{"formula": "Tl3Ac2UTe6", "sg": "C2/m", "xc": "r2SCAN+rVV10", "E_hull [meV per atom]": 21, "cohesive energy of the solid [eV/atom]": 4.14, "crystallographic density Dx [g/cc]": 7.45, "formation energy per atom including spin-orbit coupling [eV/atom]": -1.111}
{"formula": "PdVS2", "sg": "R3m", "xc": "r²SCAN", "L*": 72, "CIE 1976 a* coordinate": 1, "color parameter b*": -5, "CIELAB chroma": 5}
{"formula": "YbCuSb2", "sg": "P4/nmm", "xc": "r²SCAN", "maximum ρλ over the transport axes [×10⁻¹⁶ Ω m²]": 32.2}
{"formula": "YIrPdIn", "sg": "F-43m", "xc": "r²SCAN", "density of states at the Fermi energy [per eV per atom]": 0.46}